Within PBE, a RhCo(11-20) slab (R-3m) (d_slab = 4.0 Å) is found to have a work function of 4.4 eV. Within PBEsol, a (100) film of SnSb (about 15 Å thick, with Ge for the outermost Sn) is found to have a work function of 4.4 eV. Within LDA, the (0001) surface of hcp Mn (P63/mmc) (16.1 Å film) (remark: doubtful) is found to have a work function of 5.0 eV. Experiment gives Mn (bcc) a work function of 4.1 eV. Within PBE, the (11-20) surface plane of magnesium germanium nitride (MgGeN2) (R-3m) (d_slab = 4.4 Å) is found to have a work function of 4.2 eV. Within WC, a BaCu2PAs(100) slab (I4mm) (d_slab = 8.2 Å) is found to have a work function of 4.0 eV. Within PBE, a RuNiAl3(100) slab (I4mm) (d_slab = 6.1 Å) is found to have a work function of 4.1 eV. a CoAuTl2Al2(11-20) slab (R-3m) (d_slab = 4.2 Å) was studied in PBEsol, where its work function equals 4.1 eV. Within r2SCAN, an oP10-iron tetraboride(010) slab (d_slab = 7.9 Å) (remark: doubtful) is found to have a work function of 5.7 eV. Within r2SCAN, the (001) surface plane of nickel monosilicide (NiSi) (Pmmn) (d_slab = 18.7 Å) is found to have a work function of 4.7 eV. Measurements on NiSi (Pnma) find a work function of 4.82 eV. Within PBE, a HfWO4(010) slab (Cmmm) (d_slab = 14.0 Å) is found to have a work function of 3.6 eV. a Ta2NbC3(100) slab (C2/m) (d_slab = 20.0 Å) was studied in PW91, where its work function equals 3.4 eV. A Si dopant on an Al site in a sheet of aluminum nitride (AlN) (1 out of 16) was studied in PBE (remark: doubtful: the k-mesh, or the interpolation on it, may be too coarse), where its work function equals 2.4 eV. Within r2SCAN, a cubic V4GaS8(001) slab (d_slab = 14.4 Å) (remark: doubtful) is found to have a work function of 5.2 eV. A 2D form of Hf2SSe2Te (Pm) (layer count 1) was studied in LDA, where its work function equals 5.1 eV. A (0001) film of Ag (about 10 Å thick, with Au for the outermost Ag) was studied in PBEsol, where its work function equals 5.2 eV. Within PBEsol, a LaRhSi3(100) slab (I4mm) (d_slab = 4.3 Å) is found to have a work function of 3.9 eV. The (110) surface of HfTi2Fe (P4/mmm) (6.3 Å film) was studied in PBE (remark: doubtful), where its work function equals 4.1 eV. a MgAu2TiGe2(11-20) slab (R3m) (d_slab = 8.6 Å) was studied in PBE, where its work function equals 4.2 eV. Within vdW-DF-cx, a CaGa(100) slab (Cmcm) (d_slab = 5.9 Å) is found to have a work function of 2.1 eV. a TaNb(010) slab (Cmme) (d_slab = 7.0 Å) was studied in PBE, where its work function equals 4.7 eV. a LuAuSn(110) slab (F-43m) (d_slab = 11.6 Å) was studied in PBEsol, where its work function equals 4.1 eV. Within PBEsol, an α-tantalum hemicarbide(10-10) slab (P-3m1) (d_slab = 5.4 Å) is found to have a work function of 3.8 eV. Within PBEsol, a B2 MgLi(110) slab (d_slab = 19.4 Å) is found to have a work function of 3.7 eV. A 2D form of TaSTe (R3m) (3-layer-thick film) was studied in PBE+D3(BJ) (remark: doubtful), where its work function equals 4.1 eV.